Ag6Au2Te3Se (R3, rhombohedral) was studied in GGA-PBEsol, where its formation enthalpy equals 0.00 eV/atom. InAl3As3P (Pm, monoclinic) was studied in PET-MAD-S 1.6 (machine-learned potential), where its formation enthalpy equals -0.55 eV/atom. Within rSCAN, Sc2InAlN4 (C2/m, monoclinic) (remark: doubtful: it includes the strain energy of another functional's geometry) is found to have a formation enthalpy of -1.37 eV/atom. TiAs2O6F2 (P-3, trigonal) was studied in MS1 (remark: doubtful: it includes the strain energy of another functional's geometry), where its formation enthalpy equals -1.95 eV/atom. Ba2Ca2O2SeTe (P3m1, trigonal) was studied in r2SCAN+D3(BJ), where its formation enthalpy equals -2.45 eV/atom. RbNaZnS2 (C2/c) was studied in LDA (remark: doubtful: it includes the strain energy of another functional's geometry), where its formation enthalpy equals -1.10 eV/atom. Within LDA, Y4AgZn (P4/mmm, tetragonal) is found to have a formation enthalpy of -0.21 eV/atom. W2TiMoSe8 (Pmm2) was studied in r2SCAN+rVV10, where its formation enthalpy equals -0.75 eV/atom. Fe5Ge (P-3m1) was studied in r²SCAN, where its formation enthalpy equals -0.05 eV/atom. Within GGA-PBEsol, RbHI2 (I4/mcm, tetragonal) is found to have a formation enthalpy of -0.94 eV/atom. La3CoAl3Si2 (P-62m, hexagonal) was studied in LAK, where its formation enthalpy equals -0.53 eV/atom. TiMo2Sb (P42/mmc, tetragonal) was studied in HSE06, where its formation enthalpy equals -0.23 eV/atom. Within rVV10, As2OS2 (P1, triclinic) is found to have a formation enthalpy of -0.56 eV/atom. In the lab, AgGaSe2 (I-42d) shows a formation enthalpy of -239.4 kJ/mol, or -0.6203 eV/atom (298 K, EMF). Within MS2, AgGaSe2 (P3m1) is found to have a formation enthalpy of -0.26 eV/atom. Lu2SiSe (P4/mmm, tetragonal) was studied in PET-OMat-S (machine-learned potential), where its formation enthalpy equals -1.21 eV/atom. Within HSE06, ZrRuCoAl (F-43m, cubic) is found to have a formation enthalpy of -0.69 eV/atom. In3AlP3As (Pmm2, orthorhombic) was studied in PET-OMat-S (machine-learned potential), where its formation enthalpy equals -0.30 eV/atom. Within GGA-PBEsol, Sr6CuN (C2/m, monoclinic) is found to have a formation enthalpy of -0.17 eV/atom. Within HSE06, B2NP (P-4m2, tetragonal) is found to have a formation enthalpy of -0.34 eV/atom. La2Rh4NiPdB2 (I4/mmm) was studied in SevenNet-l3i5 (machine-learned potential), where its formation enthalpy equals -0.65 eV/atom. Within PET-OMAD-S+D3(BJ) (machine-learned potential), RbNaTeBr4Cl2 (C2, monoclinic) (remark: doubtful: it relaxed to a cell whose proportions differ from the given one's by over 8%) is found to have a formation enthalpy of -1.22 eV/atom. CoFeO3 (R3c) was studied in WC (remark: doubtful: it includes the strain energy of another functional's geometry), where its formation enthalpy equals -1.34 eV/atom. In2Ga2BSb5 (I-4m2, tetragonal) was studied in MACE-MPA-0 (machine-learned potential), where its formation enthalpy equals 0.06 eV/atom. GaAl3PSb3 (R3m, rhombohedral) was studied in PBEsol+D3(BJ), where its formation enthalpy equals -0.05 eV/atom.